Computed values

Q: What does r2SCAN molecular dynamics give for the recoil ejection of Al from the surface of O-modified Al(110) (2.2 O nm⁻² added to the bare surface) (kick along the outward normal to the Al atom, which has 6 Al-Al and 2 Al-O bonds to the surface and lies 1.29 Å below the highest atom, 0.90 nm² cell at 0 K, one trajectory after a recoil of 8.335 eV)?
A: The kinetic energy of the Al along the normal (at 71.41 fs) is 2.25 eV, the kinetic energy of the Al along the normal (at 83.03 fs) is 1.85 eV, the kinetic energy of the Al along the normal (at 99.32 fs) is 1.09 eV, the kinetic energy of the Al along the normal (at 119.92 fs) is 0.55 eV and the kinetic energy of the Al along the normal (at 149.8 fs) is 0.32 eV.